Calculated properties

Task: estimate the r²SCAN+rVV10 result for bis(acetylacetonato)dicarbonylruthenium adsorbed on a full inhibitor layer of butanethiol (bound by BuSH → C4H9S* + ½ H2; 6.1 per nm²), less one molecule per cell, on bare Cu(111) (1.48 nm² cell) (remark: not checked against measurements).
Answer: energy change on adsorption of the intact molecule (negative if bound) -0.91 eV

Task: estimate the transition-state theory on r²SCAN+rVV10 result for tetrakis(dimethylamido)hafnium adsorbed on a full inhibitor layer of (dimethylamino)dimethyl(3,3,3-trifluoropropyl)silane (bound by SiMe2(C2H4CF3)(NMe2) → SiC6H13NF3* + CH3*; 1.3 per nm²) on bare W(110) (1.48 nm² cell) (remark: not checked against measurements; the inhibitors move aside, over an unknown barrier; with estimated vibrations).
Answer: Arrhenius activation energy E$_{a}$,des for desorption of the intact molecule, T = 250 °C 1.01 eV, log10(A$_{des}$ / s⁻¹) for molecular desorption at 250 °C 19.1, log10 of the rate coefficient for molecular desorption in s⁻¹ at 150 °C 7.0, log10 of the rate coefficient for molecular desorption in s⁻¹ at 250 °C 9.3 and log10 of the rate coefficient for molecular desorption in s⁻¹ at 350 °C 10.9